Simulation summary

* CuPtSb [F-43m]: AM05 electronic density of states near the Fermi level (within about 0.2 eV) 0.461 states/eV per atom, Fermi-surface average of vF 8.798 10⁵ m/s